CuPt-ordered Ga₂PAs (ordered R3m structure with 50% unlike-atom pairs) was studied in HSE06 hybrid DFT (remark: doubtful: it includes the strain energy of another functional's geometry), where its energy relative to the R3m order with 25% unlike pairs equals -0.117 meV/atom.